DFT results

PBEsol gives Li2Cu2WS4 (space group I-42m) (remark: doubtful: it includes the strain energy of another functional's geometry) an E_form of -0.45 eV/atom.
RPBE gives Ge5Si9 (space group R3m) an effective mass of electrons of 0.28 m0.
PBEsol predicts that TaNiSi (space group F-43m) has an E_form of -0.38 eV/atom.
LDA gives CdI2-type hafnium diselenide (-1% biaxial strain in the (0001) plane) an E_strained − E_unstrained of 2.544 meV atom⁻¹ and a mean biaxial stress (tension positive) of -1.364 GPa.
HSE03 gives a sheet of HfSnSe2Te2 a calculated electronic band gap of 0.00 eV.
LDA gives WMoS2Se2 (space group P3m1) an atomic volume of 18.1 Å3/atom.
RPBE predicts that MgZn2Se3 (space group Imm2) (+3% uniaxial strain along [001]) has an effective mass of electrons of 0.13 m0.
PBEsol gives γ-Zn3P2O8 (+2% uniaxial strain along [010]) an E_strained − E_unstrained of 0.734 meV atom⁻¹ and a σ (uniaxial, tension positive) of 1.103 GPa.
PET-MAD-S 1.6 (machine-learned potential) predicts that NbCrN (space group P4/nmm) (-1.5% biaxial strain in the (001) plane, other dimensions held) has an E_strained − E_unstrained of 12.68 meV atom⁻¹ and a mean biaxial stress (tension positive) of -12.53 GPa.
r2SCAN gives Mg2GaVP4 (space group I-4) (remark: doubtful: the gap is so narrow that the bands may be inverted) an effective mass of electrons of 0.42 m0.
PBE predicts that Dy11Co4SnGe5 (space group Cm) has an E_form of -0.65 eV/atom.
rSCAN predicts that BaCuOF (space group P4/nmm) has a calculated min. direct gap of 0.833 eV.
SevenNet-0 (machine-learned potential) predicts that PbCdTe2 (space group I4/mcm) (at 1.5 GPa) has an atomic volume of 30.3 Å3/atom.
As measured, TiO2 (I41/amd) has a bulk modulus of 183 GPa (anatase). SevenNet-0 (machine-learned potential) predicts that anatase (titanium dioxide) has a K_0 of 177 GPa.
PBEsol gives RuCoCu4Al6 (space group P2/m) a length of lattice vector a of 4.897 Å, a unit cell dimension b of 4.702 Å, a unit-cell edge length c of 7.057 Å, a ρ_calc of 5.891 g cm⁻³, an average nearest-neighbour interatomic distance of 2.472 Å and a β angle of the conventional unit cell of 91.90 deg.
HSEsol gives a two-dimensional crystal of As2SeTe2 (remark: doubtful) a calculated min. direct gap of 1.421 eV.